Computed values

the intermediate formed during Nb–O scission of the Nb₂O₅ model cluster NbO(OH)₂-ONbO(OH)₂ by aqueous H₃PO₄ (3 further explicit waters, etchant at 1 mol/L, a path on which the metal first binds the new group; at this point: with the bond whole and a new group other than water on the metal) was studied in B3LYP-D4/C-PCM, where its Nb-O bond distance (bond to the leaving group) equals 1.919 Å. Within ωB97X-D3(BJ), the post-reaction complex of the gas-phase protolysis Nb(CH₃O)₅ + HCOOH → Nb(CH₃O)₄(HCOO) + CH₃OH (spin multiplicity 1) is found to have a Nb–O separation for the bond that undergoes scission in the reaction of 2.28 Å, a Nb–O Mayer BO (bond cleaved in the reaction) of 0.36, a H–O separation for the bond that undergoes scission in the reaction of 1.56 Å, a H–O Mayer BO (bond cleaved in the reaction) of 0.21, a d(Nb–O) for the bond formed by the reaction of 2.15 Å and a Nb-O Mayer bond order (bond formed by the reaction) of 0.47.